DFT results

DFT (PBEsol) run on NbWCo6 [P-6m2], spins alternating (0001) planes finished: magnetic moment per atom = 0.00 Bohr magnetons per atom